First-principles data

formula	space group	case	method	remark	result
Ag2 Ba1 S3 Se1 Si1	#35	-	r2SCAN meta-GGA	-	formation energy from the elements -1.04 eV/atom
Au6 Nb1 Ta1 Zn4	#123	at 10 GPa	DFT (PBEsol)	-	DOS within ~0.4 eV of EF 0.399 states/eV per atom
Al2 Co1 Ge2	#12	lattice fixed to that of CoAl2Si2	DFT (PBEsol)	-	calculated energy gap 0.00 eV
Fe4 Si4 U1	#87	-	DFT (PBEsol)	not the ground state; doubtful	magnetic moment 0.22 μB/atom
Ba3 Ga1 In2 Mg3	#189	(11-20)-plane biaxial strain: +3%, cell clamped out of plane	HSE06 hybrid DFT	-	calculated energy gap 0.00 eV
As2 La2 O2 Ti1 Zn1	#115	-1.5% [100] uniaxial strain	PBEsol+DMFT	-	long-time d-shell moment in the paramagnet (maximum over sites) 0.468 μB; largest instantaneous d-electron local moment 1.696 μB; ratio of the quasiparticle effective mass to the band mass 1.338
Sc5Ag4Cd	P4/mmm	-	MS2	-	DOS within ~0.2 eV of EF 0.761 states/eV per atom
Ag2 Nb1 O6 Ta1	#146	-	MACE-MPA-0 (machine-learned potential)	-	formation energy from the elements -2.04 eV/atom
CoPt2Al4	C2/m	-	DFT (PBEsol)	-	DOS within ~0.2 eV of EF 0.394 states/eV per atom
In5C3N	P63mc	+1.5% biaxial strain in the (10-10) plane	r2SCAN meta-GGA	-	cell volume per atom 17.1 Å^3/atom
ordered ZnSe0.5S0.5	#26	-	r2SCAN meta-GGA	-	calculated energy gap 2.25 eV
As3 Ga4 Na4 P1	#1	-	PET-OMAD-S (machine-learned potential)	-	lowest optical-branch frequency at the BZ center (negative for an imaginary mode) 49.83 cm^-1
C7H8Te	P21	-	HSE06+BSE	-	exciton binding energy (lowest direct state) 1.307 eV
La1 Mn1 N1 P1	#129	(001)-plane biaxial strain: +3%	N12-SX	-	magnetic moment 0.41 μB/atom
Mg2CuO2Cl2	I4/mmm	-	r2SCAN meta-GGA	-	DOS within ~0.2 eV of EF 0.120 states/eV per atom
Cs1 H6 Mn1 Na1	#216	-	TASK	-	magnetic moment 0.33 μB/atom
Ge2 O6 Sr1 Zn1	#148	-	HSE06 hybrid DFT	-	formation energy from the elements -1.97 eV/atom
In2SbAs	P-4m2	+1% uniaxial strain along [110]	r2SCAN meta-GGA	-	ΔE vs. the undeformed cell 0.323 meV/atom; uniaxial stress σ (positive in tension) 0.397 GPa
Cr1 Mo3 V8	#12	(100)-plane biaxial strain: +0.5%	r2SCAN meta-GGA	-	DOS within ~0.4 eV of EF 1.142 states/eV per atom; ΔE vs. the undeformed cell 0.798 meV/atom; average in-plane stress (σxx + σyy)/2 (tensile > 0) 1.584 GPa
C6H4ClNO	P21	at 0.5 GPa	r2SCAN+D3(BJ)	doubtful	average electron effective mass 5.39 m_0
C5 Ti4	#87	-	optB88-vdW	doubtful: it includes the strain energy of another functional's geometry	formation energy from the elements -0.23 eV/atom
Cs1 Na2 P1	#225	-	DFT (PBEsol)	-	cell volume per atom 26.5 Å^3/atom
Cu1 In3 Rh2 Y3	#189	-	PET-OMAD-S (machine-learned potential)	-	formation energy from the elements -0.69 eV/atom
Au1 Cu1 Sn6	#148	-	HISS	-	DOS within ~0.2 eV of EF 0.405 states/eV per atom
Al1 C2 Cr2 Ta1	#194	-	AM05	-	DOS within ~0.4 eV of EF 0.622 states/eV per atom; near-EF spin polarization 23.53 %; largest on-site spin moment 1.426 μB
RbLiPbF6	P312	-	MS2	-	calculated min. direct gap 4.339 eV
Cu1 Os2 Rh5	#139	-	DFT (PBEsol)	-	mass per unit volume 14.83 g cm⁻³; average distance from each atom to its closest neighbor 2.664 angstrom; a-axis length 5.348 angstrom; unit cell dimension c 7.506 angstrom; average distance from the Os site to its 12 nearest neighbors 2.667 angstrom
Ca1 Gd1 S1 Se1	#99	-	r2SCAN meta-GGA	not the ground state	cell volume per atom 23.7 Å^3/atom
Co4 Mo1 Ti3	#166	-	r2SCAN meta-GGA	-	DOS within ~0.2 eV of EF 0.536 states/eV per atom; near-EF spin polarization 54.16 %; largest on-site spin moment 1.580 μB
Cr1 N4 Ti4	#87	-	PET-OMat-S (machine-learned potential)	-	formation energy from the elements -1.47 eV/atom
Cu2 Si1 Sr1 Te4	#23	-	r2SCAN meta-GGA	-	reflectance R at λ = 589 nm 31.02 %; RI at 589 nm 3.431; extinction coefficient at 589 nm 0.512; RI at 193 nm 1.533; extinction coefficient at 193 nm 2.121
Li9Zn2	C2/m	-	r2SCAN meta-GGA	-	formation energy from the elements -0.06 eV/atom